Simulation summary

1. LiAg2SbS3 in Cc, No. 9: r2SCAN, on the structure from r2SCAN+rVV10 r2SCAN electronic dielectric constant ε∞ 7.16
2. Hg3CrO6 in P-1, No. 2: r2SCAN, on the structure from r2SCAN+rVV10 r2SCAN electronic dielectric constant ε∞ 5.40